Computed values

| formula | system | method | remark | thermodynamic charge transition level ε(+1/0) relative to the valence band maximum of monolayer WS2 [eV] |
|---|---|---|---|---|
| an O vacancy near the interface of amorphous HfO2 on monolayer WS2 | 6.1 Å into the amorphous HfO2 from interface 2, at a site bonded to 3 Hf | TASK | one site in one model; one charge is only metastable; the same calculation in HSE06 missed its lab check | 2.73 |